Calculated properties

At the PBEsol level, a Na-for-Hg substitution (Na(Hg)) in CuHg2GaSe4 (#121) (1-in-8 replacement) shows a substitutional energy of -0.80 eV. According to PET-OMat-S (machine-learned potential), a Cl-for-S substitution (Cl(S)) (4-fold site) in BaCo2S3 (#63) (1-in-12 replacement) (remark: doubtful: it relaxed to a cell whose proportions differ from the given one's by over 8%) has a substitutional energy of 0.65 eV. At the r2SCAN level, Rb replacing K (8-fold site) in orthorhombic K2As3 (Fmmm, No. 69) (on 1 of 12 sublattice sites) shows a substitutional energy of 0.01 eV. At the HSE06 level, a Sb-for-Pb substitution (Sb(Pb)) (next to 5 S and 1 Se) in Pb3S2Se (#123) (1-in-12 replacement) (remark: doubtful: it includes the strain energy of another functional's geometry) shows a substitutional energy of 1.37 eV. At the PBEsol level, an In-for-Sn substitution (In(Sn)) in YRh2Sn (#194) (1-in-8 replacement) shows a substitutional energy of 0.65 eV. According to PBEsol, an Ir-for-Ru substitution (Ir(Ru)) in Sc4RuPd3 (#123) (1-in-4 replacement) has a substitutional energy of -0.82 eV. At the r2SCAN+SOC level, W substituting for Nb (5-fold site) in gamma-Nb4N3 (I4/mmm) (1 in 20) (remark: doubtful: it includes the strain energy of another functional's geometry) shows a substitutional energy of 2.04 eV. At the r2SCAN+rVV10 level, a Cu-for-Li substitution (Cu(Li)) (site 1 of 3) in Li7TaO6 (#146) (1-in-28 replacement) shows a substitutional energy of 3.77 eV. At the rev-vdW-DF2 level, a S-for-Se substitution (S(Se)) (site 3 of 4) in RbSb2Se4 (#2) (1-in-24 replacement) shows a substitutional energy of -0.25 eV. According to r2SCAN, a Cd-for-Al substitution (Cd(Al)) (next to 6 Al, 3 Co, 4 Rh and 1 Ru) in RuRh2Co2Al5 (#8) (1-in-15 replacement) has a substitutional energy of 2.70 eV. According to LDA, O substituting for Cl (site 1 of 2) in Cs4AuHCl2 (P2/m) (1 in 8) (remark: doubtful: it includes the strain energy of another functional's geometry) has a substitutional energy of 3.23 eV. At the mBEEF level, Pt substituting for Ir in MgMoIr2 (P4/mmm) (1 in 16) (remark: doubtful: it includes the strain energy of another functional's geometry) shows a substitutional energy of -0.71 eV.